BiHgO2I (Pbcn, orthorhombic) by r²SCAN+D4 => net moment 0.00 μB/atom
CaCrHO2 (P4_2/mnm, tetragonal) by r²SCAN+rVV10 => net moment 0.00 μB/atom
OsO2(OH)2 (P2_1/c, monoclinic) by r2SCAN => net moment 0.00 μB/atom
TlGa2F9 (P321, trigonal) by r²SCAN+rVV10 => net moment 0.00 μB/atom
CuBeInS3 (P61) by r2SCAN => net moment 0.00 μB/atom
La2NiAlO6 (P2_1/c, monoclinic) by r²SCAN+U (remark: the magnetic order is undecided) => net moment 0.10 μB/atom
titanium(III) oxide (Ti2O3) (I2_13, cubic) by r²SCAN+U+rVV10 => net moment 0.40 μB/atom
PbScO2F (Imma, orthorhombic) by r2SCAN => net moment 0.00 μB/atom
Rb2ZnPdF6 (I4/m, tetragonal) by r²SCAN+rVV10 => net moment 0.00 μB/atom
TiMnCo (Imma) by PBE => net moment 0.00 μB/atom
Na2MnF5 (C2/c, monoclinic) by r²SCAN+U => net moment 0.00 μB/atom
BiFe2F3 (C2, monoclinic) by r²SCAN+U => net moment 0.00 μB/atom
Ni7V2O11 (Cm, monoclinic) by r²SCAN+U (remark: the magnetic order is undecided) => net moment 0.20 μB/atom
Sc2Al (P6_3/mmc, hexagonal) by r2SCAN => net moment 0.26 μB/atom
cubic perovskite potassium trifluoroberyllate by r2SCAN => net moment 0.00 μB/atom
CoNi4Sn (F-43m, cubic) by r2SCAN => net moment 0.56 μB/atom